Simulation summary

We ran RPBE//r2SCAN+rVV10 on the etch step *AlF2 + *O + HF(g) + H2O(g) → *AlF2-F + *O-H + H2O(g) (HF splitting its H-F bond over AlF2 and O, with H2O as the proton's relay) on amorphous Al₂O₃ with 7.2 × 10¹⁴ F atoms/cm² (starting bonds around the site's Al atom, in Å: r(Al–F) = 1.65 and 1.72, r(Al–O) = 1.79 and 1.82, lateral cell area 1.11 nm²) (remark: not checked against measurements; a better way to the gas may need less; one patch of a glass that a learned potential made; one site of one small amorphous model; other bonds change too; the surface is metastable, as it has a lower form) and found that its desorption energy of the gaseous product is 0.16 eV.
When the gas-phase reaction BHCl2 → BCl2 + H is calculated with CCSD(T)//PBE0-D3(BJ) (remark: not checked against measurements), the reaction enthalpy at 298 K is 437.8 kJ/mol.
When a free-standing (-111) slab of monoclinic (P21/c) Hf₀.₅Zr₀.₅O₂ with 3 cation layers (Hf/Zr alternating plane by plane, lateral cell relaxed, areas of the unrelaxed cut, unpassivated) is calculated with one-shot HSE06 on r2SCAN+rVV10 orbitals and geometries (remark: not checked against measurements; the k-mesh can miss a band edge), the ionisation energy (mean of both faces) is 7.67 eV, the electron affinity (mean of both faces) is 2.33 eV and the calculated band gap (counting any surface states) is 5.33 eV.
When the etch step (*O)2SiF2 + HCl(g) + NH3(g) → (*O)SiClF2 + *OH + NH3(g) (HCl breaking the Si-O back bond, with NH3 as the proton's relay; once the site has reacted with 1 HF) on α-cristobalite SiO2(101) with 4.9 single silanols per nm² (1.63 nm² cell) is calculated with r2SCAN+rVV10, the change in the cell's outward dipole (after the step, with any gaseous product gone, from the surface before the step) is 0.22 e Å.
When CHCHCHCC* on Al-terminated Al₃Ta(110) is calculated with rev-vdW-DF2, the shortest bond from adsorbate C to surface Al is 1.93 Å, the shortest bond from adsorbate C to surface Ta is 2.40 Å, the longest C-C bond length within the adsorbate is 1.41 Å and the longest C-H bond length within the adsorbate is 1.10 Å.
When a Ca dopant on a Si site in 3C-SiC in F-43m (charge state -1, 1 unpaired electron) is calculated with HSE06 hybrid DFT (remark: from a small supercell, whose images affect the defect strongly), the distance from Ca to C (the nearest C) is 2.20 Å, the stretching force constant between Ca and C (the nearest C) is 8.9 eV/Å², the distance from Ca to C (the 2nd to 4th nearest C) is 2.21 Å and the stretching force constant between Ca and C (the 2nd to 4th nearest C) is 9.9 eV/Å².
We ran r2SCAN+rVV10//rev-vdW-DF2 on the reaction Ru(PF2)(PF3)* → Ru(PF3)* + PF2* on Ru(0001) (remark: this method puts whole depositions too far uphill; a bond is so stretched that an adsorbate may be little more than its pieces; a ligand is bound by another atom than usual) and found that its reaction energy (each species adsorbed separately) is -0.03 eV.
We ran r2SCAN on r2SCAN+rVV10 geometries on the reaction Si-N + HBr → Si-Br + H-N of one molecule with one Si-N bond in a-SiCN:H with 39 at.% H (modeled as Si₃₆N₂₂C₂₈H₅₄) (one representative 1.77 Å bond, attacked Si coordinated by 1 N and 3 C, leaving N by 3 Si at 113° and 119° to that bond) (remark: not checked against measurements; the glass is a bond-switching model; the molecule is no longer intact at the start) and found that its energy of the molecule beside the bond before it reacts (relative to the free gas and the empty glass) is -0.20 eV.
We ran scalar-relativistic MP2 on an isolated pair of neutral P and S atoms (lowest electronic state found, relative to the separate atoms) (remark: not checked against measurements) and found that its interaction energy (0.9 Å apart) is 100.6 eV, its interaction energy (1 Å apart) is 66.72 eV, its interaction energy (1.1 Å apart) is 41.99 eV, its interaction energy (1.2 Å apart) is 24.58 eV, its interaction energy (1.3 Å apart) is 12.92 eV and its interaction energy (1.4 Å apart) is 5.420 eV.
When Ar at an interstitial site in wurtzite ZnO is calculated with r2SCAN with HSE06 band edges (remark: a lower state may be missing; a further charge may be stable), the only stable charge is 0.00 e.
When the reaction O-H* + RuCp2 → O-Ru(C5H5)* + CpH (RuCp2 = bis(cyclopentadienyl)ruthenium) on hydroxylated monoclinic ZrO₂(-111) facet bearing 4.5 bridging OH groups per square nanometer (A = 1.33 nm², P = 10 Pa) is calculated with transition-state theory on optB88-vdW//r2SCAN+rVV10 (remark: r2SCAN+rVV10 missed its lab check on sticking probabilities; an upper limit), the log10 of the net rate per site in s⁻¹, ignoring competing reactions (150 °C) is -11.7, the log10 of the net rate per site in s⁻¹, ignoring competing reactions (250 °C) is -9.6, the log10 of the net rate per site in s⁻¹, ignoring competing reactions (350 °C) is -8.1 and the log10 of the net rate per site in s⁻¹, ignoring competing reactions (450 °C) is -7.0.
We ran r2SCAN+rVV10//rev-vdW-DF2 on the reaction MoCl4* → MoCl3* + Cl* on Mo(110) precovered with 6.2 O per nm² (1.12 nm² cell) (remark: the same calculation in rev-vdW-DF2 missed its lab check on clean surfaces' barriers; the layer rearranges into a higher form than its reference, and a lower one may exist) and found that its energy of the transition state relative to the gas-phase reactant is -4.39 eV and its energy of the transition state less that on the clean surface, both relative to the gas is 1.34 eV.
We ran PBE0-D3(BJ)//ωB97X-D3(BJ) on the unimolecular gas-phase decomposition of Pt(CO)₂(PF₃) to Pt(CO)(PF₃) + CO (remark: not checked against measurements) and found that its bond dissociation energy at 0 K is 1.29 eV.
We ran HSE06-D3(BJ)//r2SCAN+rVV10 on the etch step *Hf + *OH + HI(g) → *Hf-I + H2O(g) (HI turning OH into H2O) on a-HfO₂ with 6.7 OH/nm² (A = 1.19 nm² per surface cell) (remark: not checked against measurements; no saddle was found; one patch of a glass that a learned potential made) and found that its overall barrier (largest rise from any state to a later one, desorption included) is 0.76 eV.
When the reaction Si-H + HF → Si-F + H2 of one molecule with one Si-H bond in a-SiCN:H with 21 at.% H (modeled as Si₄₆N₃₂C₂₆H₂₈) (at one 1.49 Å bond picked as typical, with the attacked Si bonded to H at 1.49, N at 1.81, C at 1.94 and C at 2.13 Å, and the leaving H to 1 Si) is calculated with r2SCAN on r2SCAN+rVV10 geometries (remark: barely checked against measurements; the glass is a bond-switching model; this glass's gap and easiest reactions may be those of defects; probably about 0.2 eV too low, to judge by coupled cluster on molecules), the transition-state energy (relative to the free gas and the empty glass) is 1.11 eV and the activation barrier (from the molecule's lowest state beside the bond) is 2.01 eV.
When the 180° domain wall on (11-20) in wurtzite BeO (the armchair inversion boundary, at +4% biaxial strain across the polar axis) is calculated with GGA-PBEsol (remark: not checked against measurements), the wall energy is 210 mJ/m², the barrier for the whole wall to move one step is 229.1 mJ/m² and the change in polarization across the wall is 225.5 μC/cm².
We ran LAK + Boltzmann transport with a constant relaxation time on hexagonal PtLuAs in P6₃/mmc (after r2SCAN structural relaxation) (remark: the same calculation in r2SCAN missed its lab check on Hall coefficients for a constant mean free path; so anisotropic that a polycrystal's value can lie far from the mean) and found that its ordinary weak-field Hall coefficient at 295 K (negative if electron-like) (field along a) is -3.96 ×10⁻¹⁰ m³/C, its ordinary weak-field Hall coefficient at 295 K (negative if electron-like) (field along c) is 25.9 ×10⁻¹⁰ m³/C and its ordinary weak-field Hall coefficient at 295 K (negative if electron-like) (averaged over directions) is 5.98 ×10⁻¹⁰ m³/C.
We ran ωB97X-D3(BJ) on the exit-channel complex of the gas-phase TaF₅ + AlH(CH₃)₂ → TaHF₄ + Al(CH₃)₂F ligand exchange (singlet state) and found that its entropy at 298 K and 1 bar relative to the separated reactants is -173.3 J/(mol K), its F-Al distance (additional bond between the two reactants) is 1.84 Å, its F-Al Mayer bond order (additional bond between the two reactants) is 0.55 and its total Hirshfeld charge on the first reactant's atoms is -0.08 e.
When ZB GaN containing hafnium dopants on 6.25% of cation sites and compensating cation vacancies at a site fraction of 2.08% (fully relaxed, single Ga₄₄Hf₃N₄₈ SQS) is calculated with DFT-LDA (remark: not checked against measurements), the energy relative to the wurtzite phase is 20.2 meV per formula unit.
When a Ge dopant on an As site in zinc-blende GaAs (defect charge -1, carrier-phonon scattering not included) is calculated with r2SCAN + T-matrix and Boltzmann transport (remark: this method missed its lab check on dopants that give free carriers; the defect's scattering is probably a little low; the change in the bonds probably reaches beyond the atoms calculated), the threshold defect concentration (lowering the lattice thermal conductivity at 300 K by 10%) is 1.6e+20 cm⁻³.
When In migration by the vacancy mechanism in WSi2 in I4/mmm (on Si's site, paired with a vacancy of Si) is calculated with PBEsol on r2SCAN geometries (remark: not checked against measurements; activation energies built on it missed their lab check), the migration barrier (within the (001) plane) is 0.88 eV, the upper bound on the migration barrier (in all three dimensions) is 1.68 eV and the top of the highest hop in which the guest moves (above the lowest guest-vacancy pair) is 0.51 eV.
When the gas-phase reaction MoO2Br2 + Si(OCH3)(OSiH3)3 → MoO(OSi(OSiH3)3)(CH3O)Br2 (second reactant: a molecular model of a methoxy group; surface modeled: silica) is calculated with ωB97M-V//ωB97X-D3(BJ) (remark: not checked against measurements; part of the path wasn't followed, so the barrier may be higher), the transition-state enthalpy at 298 K (relative to the separated reactants, singlet path) is 37.1 kJ/mol.
We ran GGA-PBEsol on Ba-doped polar orthorhombic Hf₀.₅Zr₀.₅O₂ (Pca2₁) with Ba on 3.12% of cation sites and charge-compensating vacancies on 1.56% of O sites (no applied stress, random alloy modelled by one Zr₁₆Hf₁₅BaO₆₃ SQS, single-domain, axis convention: 1 the longest axis, 3 parallel to P on the fluorite-referenced branch) (remark: not checked against measurements) and found that its piezoelectric constant d33 is -2.3 pm/V, its piezoelectric constant d31 is -2.3 pm/V, its piezoelectric constant d32 is -3.3 pm/V, its piezoelectric constant d15 is -3.1 pm/V, its piezoelectric constant d24 is 7.7 pm/V and its piezoelectric constant d33,f of a clamped film (along c) is -4.08 pm/V.
When Al(CH3)Cl2 adsorbed on W(110) is calculated with RPBE//rev-vdW-DF2 (remark: the same calculation in rev-vdW-DF2 missed its lab check on binding energies; some starts fell apart, so it may be short-lived), the harmonic free energy of adsorption at 10 Pa (200 °C) is -0.03 eV, the harmonic free energy of adsorption at 10 Pa (300 °C) is 0.23 eV and the harmonic free energy of adsorption at 10 Pa (400 °C) is 0.49 eV.